Calculated properties

The band of the Si-O stretch of OH bonded to Si (mixed with the motion of the slab's own bonds; the higher in wavenumber of 2 such; one mode per cell) at the reacting site before the step O-H* + Si(nPr)Cl3 → O-Si(nPr)Cl2* + HCl on amorphous SiO2 with 4.1 OH per nm² (1.5 nm² cell) was studied in rev-vdW-DF2 (remark: such values missed their lab check in r2SCAN+rVV10; one small patch, and a learned potential made the glass), where its wave number (harmonic) equals 933 cm-1.
Ti on Zr's site next to interstitial O in monoclinic ZrO2 (P21/c) (charge +2, C1 symmetry, local vibrational mode: the only one) was studied in RPBE at r2SCAN's lattice (remark: its lab check passed, but had no case like this), where its wave number within the harmonic approximation equals 812 cm-1.